Simulation summary

PET-OMat-S (machine-learned potential) predicts that HfIr3Ta2Zn6 [Cmm2, #35] has a formation energy from the elements of -0.3 eV atom⁻¹.

DFT (LDA) gives Mg5RhCu [P4/mmm] a formation energy from the elements of -0.1 eV atom⁻¹.